Compound; Symmetry; Case; Functional; Remark; Result
low-density a-InGaZnO4 model with ρ = 5.24 g·cm⁻³; -; "O atom (bonded to 2 In and 1 Ga; to 1 In, 1 Ga and 1 Zn without the defect; 3.81 Å from the defect) at an O vacancy holding two H (charge +2; as one H on metal and a hydroxyl; the missing O was bonded to 2 In and 2 Zn; nearest metals Zn at 1.9 Å, Zn at 2.0 Å, In at 2.3 Å, In at 2.7 Å and Ga at 3.5 Å)"; HSE06 on r2SCAN geometries; "such values missed their lab check; a learned potential made the glass"; quadrupole coupling C_Q of ¹⁷O -2.89 MHz
reaction Cu(dmap)2* → Cu(dmap)* + dmap* on Al-terminated θ-CuAl2(001) precovered with 1.6 dmap per nm²; -; 1.83 nm² cell, dmap: 1-dimethylamino-2-propoxide; optB88-vdW//rev-vdW-DF2; "the same calculation in rev-vdW-DF2 missed its lab check on clean surfaces' barriers; the layer rearranges into a higher form than its reference, and a lower one may exist; the surface itself rearranges; the barrier may be far too high, as the top wasn't joined to the reactant; no saddle, as the path falls straight to the products"; energy of the proposed path's top above the adsorbed reactant 0.73 eV
c-indium(III) oxide; -; Ge_In-F_i, charge +1, spin 1/2, on the In site with 6 O at a mean 2.18 Å, about C1 symmetry, nucleus: In with 1 F at 2.14 Å and 6 O at 2.14 to 2.29 Å, 2.29 Å from the atom with the most spin; r2SCAN on HSE06 geometries; a lower, rearranged state exists; "quadrupole coupling eQVzz/h of ¹¹⁵In -107 MHz; net spin on the atom (in its Voronoi cell) -0.003 electrons"
MoP; P-6m2; free-standing 1.12 nm thick (10-10) film, 8 atomic layers, unlike faces with the top one P-terminated, with 9.7 N atoms/nm² adsorbed in an ordered layer on the top face; r²SCAN; the adsorbed layer is unstable against desorbing as molecules; "relaxed interlayer spacing (layers 1 and 2 from the top) 1.034 Å; relaxed interlayer spacing (layers 2 and 3 from the top) 1.852 Å; relaxed interlayer spacing (layers 3 and 4 from the top) 0.925 Å"
gas-phase negative ion formation via e⁻ + GeClI → GeCl + I⁻; -; -; PBE0-D3(BJ)//ωB97X-D3(BJ); not checked against measurements; thermochemical threshold energy at 0 K -0.14 eV
the gas-phase dissociative ionization e⁻ + Zn(OAc) → Zn + OAc⁺ (rearranged) + 2 e⁻; -; -; PBE0-D3(BJ)//ωB97X-D3(BJ); not checked against measurements; thermochemical threshold energy at 0 K 9.85 eV
vapor-phase ligand metathesis of TaF5 with BH3 giving TaHF4 and BH2F; -; -; ωB97X-D3(BJ); -; "reaction entropy at 298 K and 1 bar 24.3 J/(mol K); zero-point contribution to the reaction enthalpy 4.2 kJ/mol"
amorphous Si3N4 with 4.3×10¹⁴ cm⁻² NH2 and 4.3×10¹⁴ cm⁻² NH; -; "RuO4 adsorbed on a full inhibitor layer of octylphosphonic acid (bound by OctPO3H2 + NH2* → PC8H18O3* + NH3; 4.3 per nm²), less one molecule per cell,, A = 1.16 nm² per cell"; optB88-vdW//r2SCAN+rVV10; "not checked against measurements; one patch of a glass that a learned potential made; the reference layer relaxed to a lower form; the slab has a lower form"; molecular adsorption energy (negative if bound) -0.46 eV
gaseous Pd(allyl)(NH2); -; name: (allyl)(amido)palladium; ωB97M-V//ωB97X-D3(BJ); not checked against measurements; "vertical ionization energy 7.88 eV; adiabatic ionization energy 7.34 eV; vertical electron affinity 0.17 eV; adiabatic electron affinity 0.74 eV; anion vertical detachment energy 1.16 eV"
gas-phase ion-pair formation e⁻ + SnCl4(OMe2) → SnCl4⁻ + Me2O⁺ + e⁻; -; -; B2GP-PLYP-D3(BJ)//ωB97X-D3(BJ); not checked against measurements; thermochemical threshold energy at 0 K 7.78 eV
C2Cl4 → CCl2 + CCl2 (gas phase); -; parent molecule: tetrachloroethylene; r2SCAN-D4//ωB97X-D3(BJ); not checked against measurements; bond dissociation energy at 0 K 4.89 eV
amorphous mixed oxide of indium, gallium and zinc in the atomic proportions 2:2:1; -; In atom (bonded to 6 O at 2.12 to 2.63 Å), quenched structure 4, no defects; LAK on r2SCAN geometries; "such values missed their lab check, which had only other elements; a learned potential made the glass"; quadrupole coupling C_Q of ¹¹⁵In 284 MHz